Simulation summary

* clean NiO(100) slab, etch step SOCl2(g) → Cl (on 1 Ni) + SOCl (on 2 Ni and 1 O), with the surface's Ni-O parted (SOCl2 breaking its S-Cl bond), 1.38 nm² surface cell: r2SCAN+rVV10 (remark: no Hubbard U; the saddle covers only a later part of the step; the saddle may be that of another motion) chlorine-sulfur distance in the transition-state geometry, for the bond that breaks 5.57 angstrom, lower limit of the imaginary vibrational frequency at the transition state 39 cm-1